When initially unpassivated RuAl(110) with iodine adsorbed to an areal density of 12.0 atoms/nm² (1.00 nm^2 surface supercell) is calculated with r²SCAN+rVV10 (remark: a rebuilt layer, which a real surface needn't reach; from a provisional projection; r2SCAN+rVV10's magnetism here may be an artefact), the mean I-Ru ICOHP (added I bonded to 2 Ru) is -1.84 eV and the mean I-Ru bond order ICOBI (added I bonded to 2 Ru) is 0.38.